DFT results

wurtzite AlN (P6_3mc), zinc–calcium complex (Zn_Al–Ca_Al), charge +1, spin 3/2, about Cs symmetry, nucleus: Al with 4 N at 1.86 to 1.89 Å, 3.97 Å from the atom with the most spin, mean of 2 alike | r²SCAN on HSE06 geometries (remark: a state with opposed spins is lower; the ground state is unsure) | quadrupole coupling eQVzz/h of ²⁷Al: -3.06 MHz | net spin on the atom (in its Voronoi cell): -0.003 electrons